Calculated properties

Within PBE, tetragonal AlAs2Ga2N in I-4m2 (-1% biaxial strain in the (001) plane) is found to have a cell volume per atom of 19.1 Å^3/atom.